MACE-MPA-0 (machine-learned potential) predicts that FeIr<sub>2</sub>Al<sub>3</sub> [P4/mmm] has a bulk modulus of 231 GPa.
HSE06 predicts that TaRuGe [P-6m2] has an energy of formation of -0.49 eV per atom.
PBEsol gives SrMgAg2In2 [P-3m1] a bulk modulus of 50 GPa.
AM05 predicts that cubic SrTaO<sub>3</sub> (ε<sub>biax</sub> = +3% in the (110) plane) has a volume of 13.4 Å³ per atom.